According to PBEsol on HSE06 geometries, C on O's site next to F on O's site in monoclinic HfO2 (P21/c) (charge +2, spin 1/2, on the O site with 3 Hf at a mean 2.08 Å and the O site with 3 Hf at a mean 2.08 Å, about C1 symmetry, nucleus: O with 3 Hf at 2.05 to 2.13 Å, 2.77 Å from the atom with the most spin) (remark: the sign means little, as η is near 1) has a quadrupole coupling eQVzz/h of ¹⁷O of 0.52 MHz.
At the r²SCAN on HSE06 geometries level, a magnesium-on-silicon substitution (Mg_Si) in quartz (SiO2) (P3221, #154) (charge -1, spin 1/2, about C1 symmetry, nucleus: O with 1 Si at 1.65 Å and 1 Mg at 2.01 Å, with the most spin) (remark: HSE06, which gave the structure, may spread the hole too far) shows a quadrupole coupling eQVzz/h of ¹⁷O of -9.78 MHz and a net spin on the atom (in its Voronoi cell) of 0.616 electrons.